Simulation summary

ordered Sn0.25Ge0.75S (No. 6)
functional: rSCAN
remark: doubtful: it includes the strain energy of another functional's geometry
heat of formation: -0.32 eV atom⁻¹

Ru2AuGa (No. 123)
functional: DFT (PBEsol)
heat of formation: 0.12 eV atom⁻¹

ZnI2 (P42/nmc)
functional: rVV10
electron effective mass: 0.21 m_0

AlTiGeN (No. 187)
functional: rev-vdW-DF2
remark: doubtful: the k-mesh, or the interpolation on it, may be too coarse
DOS within ~0.2 eV of E_F: 0.350 states/eV per atom